Calculated properties

TaN(0001) (θ phase), NH-terminated with every next-layer N site filled by NH, reaction N-Ta(NtBu)(NEt2)2* + NH2 → N-Ta(NtBu)(NEt2)(NEtCHMe)* + NH3 (hydrogen abstraction by a radical; following N-H* + Ta(NtBu)(NEt2)3 → N-Ta(NtBu)(NEt2)2* + HNEt2; the grafted Ta is bonded to one N of the surface), 0.89 nm² cell / r2SCAN+rVV10 / N-H distance at the transition state (a bond that the reaction forms): 1.56 Å / C-H distance at the transition state (a bond that the reaction breaks): 1.19 Å / lower bound on the transition state's imaginary frequency: 308 cm-1